Y2CS in R3m by PET-OMAD-S (machine-learned potential) => minimum optical phonon frequency ω_min at the Γ point (imaginary modes negative) 139.4 cm-1
tetragonal TiNbMoGa in P4mm, No. 99 by GGA-PBEsol => minimum optical phonon frequency ω_min at the Γ point (imaginary modes negative) 159.3 cm-1, phonon resistivity ρph perpendicular to c at room temperature 26.37 uOhm cm, ρph(300 K) along c 28.57 uOhm cm, λe-ph 0.223, mean free path le of conduction electrons at room temperature 8.745 nm